Computed values

At the r²SCAN+rVV10 level, CaCuGe2O6 in C2/c shows a calculated density of 4.87 g cm⁻³, an energy relative to competing phases of 58 meV/atom and a crystal binding energy relative to isolated atoms of 5.14 eV atom⁻¹.
According to GGA-PBE, double perovskite Sr2LuRuO6 has a calculated density of 6.66 g cm⁻³, an energy relative to competing phases of -22 meV/atom and a crystal binding energy relative to isolated atoms of 5.74 eV atom⁻¹.
At the r²SCAN+rVV10 level, K3LuI6 in #5 shows a calculated density of 3.80 g cm⁻³, an energy relative to competing phases of 39 meV/atom and a crystal binding energy relative to isolated atoms of 3.20 eV atom⁻¹.
At the r²SCAN level, Mn2Se3 in #187 shows a calculated density of 5.04 g cm⁻³, an energy relative to competing phases of 69 meV/atom, a crystal binding energy relative to isolated atoms of 3.52 eV atom⁻¹ and a Fermi-level density of states of 0.44 per eV per atom.
According to r²SCAN, TlBiF6 in #148 has a calculated density of 6.24 g cm⁻³, an energy relative to competing phases of 67 meV/atom and a crystal binding energy relative to isolated atoms of 3.45 eV atom⁻¹.
At the r²SCAN+rVV10 level, Cs2HgGePo4 in #121 shows a calculated density of 7.13 g cm⁻³ and a crystal binding energy relative to isolated atoms of 2.52 eV atom⁻¹.
According to r²SCAN, Mg3Ni2Al in #227 has a calculated density of 3.87 g cm⁻³, an energy relative to competing phases of -32 meV/atom, a crystal binding energy relative to isolated atoms of 3.32 eV atom⁻¹ and a Fermi-level density of states of 0.43 per eV per atom.
According to r²SCAN+rVV10, rhombohedral VI3 in R-3 has a calculated density of 5.13 g cm⁻³, an energy relative to competing phases of -17 meV/atom and a crystal binding energy relative to isolated atoms of 3.03 eV atom⁻¹. In the lab, it shows a density of 5.2 g/cm³ (X-ray density).
According to r²SCAN+U, KBaMo2O6 in #216 has a calculated density of 5.91 g cm⁻³ and an energy relative to competing phases of 6 meV/atom.
According to r²SCAN+rVV10, Li2PdCl4 in #139 has a calculated density of 3.40 g cm⁻³ and a crystal binding energy relative to isolated atoms of 3.33 eV atom⁻¹.
According to r²SCAN+U, Cr4O5(OH)3 in #8 has a calculated density of 4.59 g cm⁻³ and a Fermi-level density of states of 0.038 per eV per atom.
According to r²SCAN, K2HgF2 in #129 has a calculated density of 4.75 g cm⁻³, an energy relative to competing phases of 52 meV/atom and a crystal binding energy relative to isolated atoms of 3.08 eV atom⁻¹.
According to r²SCAN, Cs2IrH5 in P4/mmm has a calculated density of 4.79 g cm⁻³ and a crystal binding energy relative to isolated atoms of 2.83 eV atom⁻¹.
At the r²SCAN+rVV10 level, SrCu2Cl6 in #2 shows a calculated density of 3.14 g cm⁻³, an energy relative to competing phases of 81 meV/atom and a crystal binding energy relative to isolated atoms of 3.44 eV atom⁻¹.
According to GGA-PBE, SrPdSi3 in I4mm has a calculated density of 4.90 g cm⁻³, an energy relative to competing phases of -46 meV/atom, a crystal binding energy relative to isolated atoms of 4.33 eV atom⁻¹ and a Fermi-level density of states of 0.34 per eV per atom.
According to r²SCAN+U+rVV10, Cs2CrGeCl6 in #139 has a calculated density of 3.66 g cm⁻³ and an energy relative to competing phases of 69 meV/atom.
According to r²SCAN, BiFeO3 in #8 has a calculated density of 7.69 g cm⁻³ and a crystal binding energy relative to isolated atoms of 4.58 eV atom⁻¹. Experimentally, BiFeO3 (R3c) has a density of 8.4 g/cm³.
At the r²SCAN+rVV10 level, Sc(OH)2Br in #11 shows a calculated density of 3.90 g cm⁻³, an energy relative to competing phases of 23 meV/atom and a crystal binding energy relative to isolated atoms of 4.75 eV atom⁻¹.
According to r²SCAN+U+rVV10, CsCrWCl6 in Cm has a calculated density of 3.54 g cm⁻³.
According to r²SCAN, CsFeO2 in #92 has a calculated density of 4.93 g cm⁻³ and a crystal binding energy relative to isolated atoms of 4.54 eV atom⁻¹.
At the GGA-PBE level, NiSi3P4 in P-43m shows a calculated density of 3.13 g cm⁻³, an energy relative to competing phases of 18 meV/atom and a crystal binding energy relative to isolated atoms of 4.29 eV atom⁻¹.
According to r²SCAN+U, K2Cr3F9 in #1 has a calculated density of 3.37 g cm⁻³ and an energy relative to competing phases of 24 meV/atom.
According to r²SCAN+rVV10, Pb2ThO4 in #129 has a calculated density of 9.60 g cm⁻³, an energy relative to competing phases of 17 meV/atom and a crystal binding energy relative to isolated atoms of 5.95 eV atom⁻¹.
According to r²SCAN+U+rVV10, CoReO4 in #65 has a calculated density of 8.07 g cm⁻³ and an energy relative to competing phases of -16 meV/atom.
According to r²SCAN+rVV10, CrVO(PO4) in #74 has a calculated density of 4.05 g cm⁻³ and a crystal binding energy relative to isolated atoms of 5.78 eV atom⁻¹.
At the r²SCAN level, Cs2KCd3P3 in #189 shows a calculated density of 4.31 g cm⁻³, an energy relative to competing phases of 26 meV/atom and a crystal binding energy relative to isolated atoms of 2.18 eV atom⁻¹.
At the GGA-PBE level, Ta(BO3)(TeO3) in #143 shows a calculated density of 5.60 g cm⁻³, an energy relative to competing phases of 21 meV/atom and a crystal binding energy relative to isolated atoms of 6.04 eV atom⁻¹.
According to r²SCAN, K3Ag8F6 in #147 (no spin) has a calculated density of 6.28 g cm⁻³, a crystal binding energy relative to isolated atoms of 3.22 eV atom⁻¹ and a Fermi-level density of states of 0.075 per eV per atom.
According to GGA-PBE, EuGe in #14 has a calculated density of 7.16 g cm⁻³, an energy relative to competing phases of 94 meV/atom, a crystal binding energy relative to isolated atoms of 3.48 eV atom⁻¹ and a Fermi-level density of states of 0.58 per eV per atom.
According to r²SCAN, CuMnO(SO4) in #12 has a calculated density of 4.20 g cm⁻³, an energy relative to competing phases of 73 meV/atom and a crystal binding energy relative to isolated atoms of 4.45 eV atom⁻¹.
At the r²SCAN level, ordered W0.5Mo0.5O3 in #1 (no spin) shows a calculated density of 5.79 g cm⁻³ and a crystal binding energy relative to isolated atoms of 6.00 eV atom⁻¹.
According to GGA-PBE, Cs2NaHoF6 elpasolite has a calculated density of 4.86 g cm⁻³ and an energy relative to competing phases of -42 meV/atom.